Calculated properties

| Formula | Space group | System | Functional | Result |
|---|---|---|---|---|
| trigonal ZrHf2C3 | P-3m1, #164 | (10-10)-oriented surface, 8.5 Å slab | DFT (PBEsol) | mean nearest-neighbor separation 2.182 Å; z_max − z_min of the slab's atomic positions 7.142 Å; min. internuclear distance 2.116 Å |
| rhombohedral ZnCd3MgTe5 | R3m, #160 | (11-20)-oriented surface, 9.0 Å slab | DFT (PBEsol) | mean nearest-neighbor separation 2.714 Å; z_max − z_min of the slab's atomic positions 7.434 Å; min. internuclear distance 2.581 Å |
| trigonal NiCoFe | P3m1, #156 | (11-20)-oriented surface, 3.8 Å slab | DFT (PBE) | mean nearest-neighbor separation 2.356 Å; z_max − z_min of the slab's atomic positions 2.393 Å; min. internuclear distance 2.228 Å |
| tetragonal Ti2HfN3 | I4/mmm, #139 | (110)-oriented surface, 6.5 Å slab | DFT (PBEsol) | mean nearest-neighbor separation 2.064 Å; z_max − z_min of the slab's atomic positions 4.537 Å; min. internuclear distance 1.980 Å |
| GaCsS2-mC16 | C2/c, #15 | (001)-oriented surface, 5.5 Å slab | DFT (r2SCAN) | mean nearest-neighbor separation 2.511 Å; z_max − z_min of the slab's atomic positions 3.499 Å; min. internuclear distance 2.093 Å |
| MgFeB4 | P6/mmm | (11-20) surface, 6.0 Å film | DFT (PBE) | mean nearest-neighbor separation 1.904 Å; z_max − z_min of the slab's atomic positions 4.515 Å; min. internuclear distance 1.658 Å |
| Cd2SeTe | P3m1 | (11-20) surface, 4.4 Å film | DFT (PBEsol) | mean nearest-neighbor separation 2.614 Å; z_max − z_min of the slab's atomic positions 2.981 Å; min. internuclear distance 2.566 Å |
| ZrSi2 | - | (110) film, ~7 Å thick, outermost Zr replaced by Hf | DFT (PBEsol) | mean nearest-neighbor separation 2.513 Å; thickness t measured between outermost atomic centres 5.926 Å; minimum distance d_min from a substitution site to any atom in the rest of the slab 2.598 Å |